DFT results

## Ga4 Ni3 Rh1 in R3, (01$\bar{1}$2) face, spin polarization neglected
GGA-PBEsol results
surface energy γ: 1.74 J/m^2

## S1 Te2 Y6 in P2$_1$/c, (10$\bar{4}$) face
r²SCAN results
surface energy γ: 0.83 J/m^2